DFT results

orthorhombic yttrium rhodium germanide YRhGe (110) surface in Pnma, 9.1 Å film by HSE06 → calculated band gap 0.00 eV
HfTiNbSn in P4mm, (110) surface, 7.4 Å film by HSE06 → calculated band gap 0.00 eV